rhombohedral SrMo6Se8 [R-3, No. 148], tellurium on the selenium site (3-fold site), 1-in-16 replacement by r2SCAN → substitution energy 1.11 eV